## As2In3Sb (space group P3m1)
GGA-PBE results
remark: doubtful: it includes the strain energy of another functional's geometry
formation enthalpy: -0.18 eV atom⁻¹